Simulation summary

compound; space group; theory; shortest distance from Hg to its first shell of neighbours [Å]; longest distance from Hg to its first shell of neighbours [Å]
ordered Mg0.25Hg0.75Se; Pc; r2SCAN meta-GGA; 2.667; 2.691